Calculated properties

Task: estimate the DFT (LDA) result for CaRh3Ga2 (P6/mmm).
Answer: lowest ω_opt(Γ) (< 0 if imaginary) 47.98 cm^-1

Task: estimate the optB88-vdW result for cubic NiIn4 (Im-3m).
Answer: lowest ω_opt(Γ) (< 0 if imaginary) -36.55 cm^-1

Q: What does DFT (PBEsol) give for orthorhombic Ni2AgSn (Ama2)?
A: The lowest ω_opt(Γ) (< 0 if imaginary) is 47.05 cm^-1.

Task: estimate the SevenNet-0 (machine-learned potential) result for orthorhombic AlIn2Ga2N5 (Immm).
Answer: lowest ω_opt(Γ) (< 0 if imaginary) -272.1 cm^-1